{"compound": "CsSc₃Cu₂Te₆", "space_group": "C2/m", "system": "neutral vacant Cu site, supercell size: 36 atoms, reference: pure elements", "method": "DFT-HSE06", "remark": "doubtful: it includes the strain energy of another functional's geometry", "E_form [eV]": 0.90}
{"compound": "MgSc2SnN4", "space_group": "Pmm2", "system": "neutral Sn vacancy, 32-atom cell, from the pure elements", "method": "DFT-HSE06", "remark": "doubtful: it includes the strain energy of another functional's geometry", "E_form [eV]": 7.58}
{"compound": "Nb2RuSi2", "space_group": "C2/m", "system": "neutral H interstitial, 30-atom cell, from the pure elements", "method": "PET-OMat-S+D3(BJ) (machine-learned potential)", "E_form [eV]": -0.45}
{"compound": "Al₇P₃As₄", "space_group": "R3m", "system": "neutral vacant P site (site 1 of 3), supercell size: 56 atoms, reference: pure elements", "method": "DFT-HSE06", "remark": "doubtful: it includes the strain energy of another functional's geometry", "E_form [eV]": 4.38}
{"compound": "MnTiF₆", "space_group": "Fm-3m", "system": "neutral vacant Ti site, supercell size: 32 atoms, reference: pure elements", "method": "DFT-r2SCAN", "E_form [eV]": 12.70}
{"compound": "Zr2Cu2GeSiSb2", "space_group": "P-4m2", "system": "neutral Si vacancy, 32-atom cell, from the pure elements", "method": "r²SCAN+SOC", "remark": "doubtful: it includes the strain energy of another functional's geometry", "E_form [eV]": 1.52}
{"compound": "Ti₅InBi₂", "space_group": "C2/c", "system": "neutral In-on-Bi antisite, supercell size: 32 atoms, reference: pure elements", "method": "SevenNet-0 (machine-learned potential)", "E_form [eV]": 0.12}
{"compound": "Sn₃Ge₄", "space_group": "P-1", "system": "neutral interstitial Sn, 28-atom supercell, Ge-rich conditions", "method": "PET-OMat-S (machine-learned potential)", "E_form [eV]": 2.04}
{"compound": "Sc₅Pt₄Ga", "space_group": "P4/mmm", "system": "neutral Sc-on-Pt antisite (site 2 of 2), supercell size: 40 atoms, reference: pure elements", "method": "PET-MAD-S 1.6 (machine-learned potential)", "E_form [eV]": 2.53}
{"compound": "Tl2HgSiTe4", "space_group": "I-42m", "system": "neutral Si vacancy, 32-atom cell, from the pure elements", "method": "DFT-HSE06", "remark": "doubtful: it includes the strain energy of another functional's geometry", "E_form [eV]": 2.02}
{"compound": "V2Pt9Ag", "space_group": "P4/mmm", "system": "neutral Pt vacancy (site 2 of 4), 24-atom cell, from the pure elements", "method": "DFT-PBEsol", "E_form [eV]": 1.87}
{"compound": "FeTa₂O₆", "space_group": "C2/m", "system": "neutral vacant Ta site, supercell size: 36 atoms, reference: pure elements", "method": "DFT-PBEsol", "remark": "doubtful", "E_form [eV]": 6.80}